{"compound": "bare β-Si3N4(10-10)", "system": "surface N atom (bonded to 3 Si, and to Hf of the adsorbate; 0.3 Å below the adsorbate-free surface's top heavy atom) beside reacted HfCl4 (split into Cl2Hf (on N and Si) and 2 × Cl (on Si)), coverage 0.76 per nm²", "method": "PBEsol ΔSCF on r²SCAN+rVV10 geometries", "remark": "its lab check passed, but had no case like this; other products may be lower", "N 1s binding energy (referenced to the vacuum level of the adsorbate-free surface, calibrated to one measured line) [eV]": 404.59, "XPS chemical shift of N 1s from the substrate component [eV]": 0.93}
{"compound": "SiO2 (amorphous, dried, strained and exposed Si, free OH: 1.4/nm²)", "system": "N atom (in C9H17N2Zr; bonded to 2 C and Zr; N-C 1.44 to 1.46 Å, N-Zr 2.05 Å) of reacted ZrCp(NMe2)3 (split into C9H17N2Zr (on O) and C2H6N (on Si)), surface coverage 0.69 nm⁻²", "method": "HSE06 ΔSCF on r²SCAN+rVV10 geometries", "remark": "its lab check passed, but had no case like this; one small patch, and a learned potential made the glass; the surface is metastable, as it has a lower form; other products may be lower", "N 1s binding energy (referenced to the vacuum level of the adsorbate-free surface, calibrated to one measured line) [eV]": 403.23}